First-principles data

formula & space group & system & theory & remark & computed electronic band gap [eV] \\
\hline
monoclinic scandium vanadium oxide ScV3O9 & C2/c & - & DD-r²SCANH & - & 5.27 \\
tetragonal titanium cobalt tin telluride Ti2Co2SnTe & I-42d & - & HSE & - & 1.35 \\
monoclinic NdB3O6 (neodymium metaborate) & C2/c & - & HSE & 4f levels left out & 7.39 \\
Rb2YReN4 & Pc & - & DD-r²SCANH with spin-orbit coupling & - & 3.99 \\
monoclinic TlEr2TaW2O12 & C2/c & - & PBE0 & 4f levels left out & 6.18 \\
tetragonal ZnSb3O8 & P-42_1m & - & r²SCAN & - & 0.00 \\
trigonal barium copper tin telluride BaCu2SnTe4 & P3_121 & - & r²SCAN+rVV10 & - & 0.47 \\
orthorhombic Ba3Dy2Ag2O5Te2 & Cmcm & - & r²SCAN+rVV10 & 4f levels left out & 2.22 \\
monoclinic barium lanthanum titanium oxide BaLa2TiO6 & Pc & - & r²SCAN & - & 3.60 \\
cubic BaLaAlGeO6 & F-43m & - & HSE & - & 4.80 \\
orthorhombic SnSbP & Pbam & - & HSE & - & 0.94 \\
Ca6FeN5 & Pbcm & - & HSE & - & 1.45 \\
tetragonal BiVO4 (bismuth vanadate) & I-42m & - & DD-r²SCANH with spin-orbit coupling & - & 3.66 \\
monoclinic tantalum niobium molybdenum silicide TaNbMoSi6 & P2/m & - & r²SCAN & - & 0.00 \\
monoclinic Zn2InGaAs2S2 & Pm & - & HSE & - & 1.32 \\
hexagonal Sc2PdB3C3Bi & P-6 & - & r²SCAN & without spin-orbit coupling & 0.00 \\
monoclinic barium tin sulfide BaSn7S8 & Cm & - & HSE & - & 1.33 \\
orthorhombic Si3As2S3 & Imm2 & - & r²SCAN+rVV10 & - & 1.21 \\
cubic thorium ruthenium phosphide ThRu4P12 & Im-3 & ISPIN = 1 & r²SCAN & - & 0.21 \\
rhombohedral KGeSb & R3m & - & HSEsol & - & 0.84 \\
trigonal LiGaGe2Si5As2 & P3m1 & - & HSE & - & 0.11 \\
rhombohedral MgIn2Se2I2 & R-3m & - & HSE & - & 1.75 \\
orthorhombic Pt2IrTeSe5 & Pnma & - & HSE & - & 0.74 \\
orthorhombic nickel tantalum oxide Ni4Ta2O9 & Pbcn & - & r²SCAN+U & - & 3.18 \\